DFT results

NbTiGdCaO7(301) surface (space group #74) was studied in r2SCAN, where its specific surface energy equals 1.25 J/m^2.
Within r2SCAN, InIrMg(201) surface (space group #131) is found to have a specific surface energy of 1.40 J/m^2.